Calculated properties

[HSE06] PdNi₄S₈ (F4̄3m, cubic): density of states within about 0.4 eV of the Fermi energy = 0.214 states/eV per atom
[HSE06] La₂VIr₄Si₃ (P4̄m2, tetragonal): density of states within about 0.4 eV of the Fermi energy = 0.400 states/eV per atom, spin polarization P close to the Fermi level = -6.33 %, largest local magnetic moment (spin contribution) = 1.491 μB